DFT-LDA gives a neutral Ga_i center in Ga2Al2P3As [Pm] (vs. pure elements, 32 atoms/cell) (remark: doubtful: it includes the strain energy of another functional's geometry) a ΔEf of 2.68 eV.
DFT (r2SCAN) gives a neutral v_S center in Co2AuS4 [I41/amd] (vs. pure elements, 28 atoms/cell) a ΔEf of 2.00 eV.
DFT-LDA gives a neutral Al_i center in Sr4MoAlO8 [Cmmm] (calculated in a cell of 28 atoms) a DOS within ~0.4 eV of EF of 0.178 states/eV per atom, a spin polarization P close to the Fermi level of 80.75 % and a total spin magnetic moment of the cell of 4.999 μB.
DFT-LDA predicts that the (11-20) facet of NbPtCu [P-6m2] (slab thickness = 10.8 Å) has a work function of 4.68 eV.
HSE06+D3(BJ) gives a neutral S vacancy (next to 3 Ga) in In3Ga5Se6S2 [Pm] (32-atom cell, from the pure elements) (remark: doubtful: it includes the strain energy of another functional's geometry) a ΔEf of 3.48 eV.
DFT (r2SCAN) gives a neutral Ta vacancy (next to 3 Mo, 4 Si and 8 Ta) in Ta3MoSi2 [Fmm2] (36-atom cell, from the pure elements) a ΔEf of 3.39 eV.
PBEsol+U predicts that a neutral Sr_K center in K2SrNiN6O12 [Fm-3] (calculated in a cell of 44 atoms) has a total spin magnetic moment of the cell of 4.999 μB and a largest atomic spin magnetic moment of 1.568 μB.
rVV10 gives a sheet of VSnPt2Se8 [C2/m] (2 layers) a total magnetic moment per atom of 0.08 Bohr magnetons per atom.
MACE-MPA-0 (machine-learned potential) gives the (100) facet of Pd2AuAg2In2 [C2/m] (slab thickness = 9.1 Å) a γ_surf of 0.80 J/m².
DFT (r2SCAN) predicts that the (100) facet of CoPt2 [I4/mmm] (slab thickness = 4.0 Å) has a ⟨dNN⟩ of 2.524 angstrom, a slab thickness between the outermost nuclei of 2.625 angstrom and a closest atom–atom distance of 2.285 angstrom.
hybrid DFT (HSE06) predicts that the (001) facet of TlCdBr3 [Pnma] (slab thickness = 7.6 Å) has an E_vac − E_CBM of 2.76 eV.
DFT (PBEsol) predicts that a neutral Y-on-Al antisite in Y3PtAl3Si2 [P-62m] (27-atom cell, from the pure elements) has a ΔEf of 1.45 eV.